First-principles data

Q: What does ωB97M(2)//PBE0-D3(BJ) give for the gas-phase reaction Ru(thd)2(CO)2 + NH3 → Ru(NH2)(thd)(CO)2 + Hthd (thd: 2,2,6,6-tetramethyl-3,5-heptanedionato) (remark: not checked against measurements; the saddle lies below the separated products; the barrier from the reactants' complex may be much higher)?
A: The activation enthalpy at 298 K (one step, from separated reactants) is 140.5 kJ/mol.

Task: estimate the CCSD(T)//ωB97X-D3(BJ) result for the gas-phase ligand exchange In(CH3)3 + SiH2I2 → In(CH3)2I + SiH2ICH3 (remark: not checked against measurements; its basis overbinds saddles with such heavy atoms, so the barrier is probably too low).
Answer: activation enthalpy at 298 K (from separated reactants, singlet path) 57.1 kJ/mol

Task: estimate the ωB97M(2)//ωB97M-V result for the gas-phase reaction AlMe2Cl + H2O → AlMe2(OH) + HCl (remark: not checked against measurements; the saddle lies below the separated products; the reactants first form a complex; the barrier from the reactants' complex may be much higher).
Answer: activation enthalpy at 298 K (one step, from separated reactants) 1.3 kJ/mol

Task: estimate the r2SCAN-D4//PBE0-D3(BJ) result for the gas-phase reaction SiMe3(NEt2) → SiHMe3 + EtN=CHMe (remark: not checked against measurements).
Answer: activation enthalpy at 298 K (one step) 316.2 kJ/mol

Task: estimate the ωB97M(2)//PBE0-D3(BJ) result for the gas-phase reaction Co(iPr-amd)3 + H2O → Co(OH)(iPr-amd)2 + HiPr-amd (iPr-amd: N,N'-diisopropylacetamidinato) (remark: not checked against measurements; the saddle lies below the separated products; the products need a change of spin; the barrier from the reactants' complex may be much higher).
Answer: activation enthalpy at 298 K (one step, from separated reactants) 93.6 kJ/mol

Task: estimate the ωB97M(2)//PBE0-D3(BJ) result for the gas-phase reaction AlH2(NiPr2) → AlH2(NHiPr) + propene (remark: not checked against measurements).
Answer: activation enthalpy at 298 K (one step) 294.8 kJ/mol

Task: estimate the r2SCAN-D4//PBE0-D3(BJ) result for the gas-phase reaction WOF4 + SiH4 → W(O)HF3 + SiH3F (remark: not checked against measurements).
Answer: activation enthalpy at 298 K (one step, from separated reactants) 94.8 kJ/mol

Task: estimate the r2SCAN-D4//PBE0-D3(BJ) result for the gas-phase reaction SiF4 + H2O → SiF3(OH) + HF (remark: not checked against measurements; the barrier from the reactants' complex may be much higher).
Answer: activation enthalpy at 298 K (one step, from separated reactants) 83.3 kJ/mol

Q: What does CCSD(T)//PBE0-D3(BJ) give for the gas-phase reaction Ga(tBu)3 + NH3 → Ga(tBu)2(NH2) + isobutane (remark: not checked against measurements; the barrier from the reactants' complex may be much higher)?
A: The activation enthalpy at 298 K (one step, from separated reactants) is 65.0 kJ/mol.

Q: What does CCSD(T)//PBE0-D3(BJ) give for the gas-phase reaction AlH3(NMe3) + HF → AlH2F(NMe3) + H2 (remark: not checked against measurements; the reactants first form a complex; the barrier from the reactants' complex may be much higher)?
A: The activation enthalpy at 298 K (one step, from separated reactants) is 3.2 kJ/mol.

Q: What does ωB97M-V//PBE0-D3(BJ) give for the gas-phase reaction CdMe2 + H2O → CdMe(OH) + CH4 (remark: not checked against measurements; the barrier from the reactants' complex may be much higher)?
A: The activation enthalpy at 298 K (one step, from separated reactants) is 84.3 kJ/mol, the Gibbs energy of activation at 298 K and 1 bar (one step, from separated reactants) is 118 kJ/mol, the Gibbs energy of activation at 500 K and 1 bar (one step, from separated reactants) is 142 kJ/mol and the Gibbs energy of activation at 700 K and 1 bar (one step, from separated reactants) is 165 kJ/mol.

Task: estimate the ωB97M(2)//PBE0-D3(BJ) result for the gas-phase reaction SiH2(NHtBu)2 + H2O → SiH2(NHtBu)(OH) + tBuNH2 (remark: not checked against measurements; the barrier from the reactants' complex may be much higher).
Answer: activation enthalpy at 298 K (one step, from separated reactants) 74.3 kJ/mol

Task: estimate the CCSD(T)//PBE0-D3(BJ) result for the gas-phase reaction SnEt2 → SnHEt + C2H4 (remark: not checked against measurements; the saddle lies below the separated products).
Answer: activation enthalpy at 298 K (one step) 83.9 kJ/mol

Task: estimate the r2SCAN-D4//PBE0-D3(BJ) result for the gas-phase reaction SiH3(OCH2CF3) → SiH2 + CF3CH2OH (remark: not checked against measurements; the saddle lies below the separated products).
Answer: activation enthalpy at 298 K (one step) 306.4 kJ/mol

Task: estimate the CCSD(T)//ωB97X-D3(BJ) result for the protonolysis reaction SiF₄(g) + HCl(g) → SiClF₃(g) + HF(g) (remark: the same calculation in ωB97M-V missed its lab check on activation energies).
Answer: activation enthalpy at 298 K (from separated reactants, singlet path) 172.3 kJ/mol

Task: estimate the ωB97M-V//ωB97X-D3(BJ) result for the gas-phase silylation WH2Cp2 + SiH2Cl2 → WH(SiHCl2)Cp2 + H2 (remark: not checked against measurements).
Answer: activation enthalpy at 298 K (from separated reactants, singlet path) 143.7 kJ/mol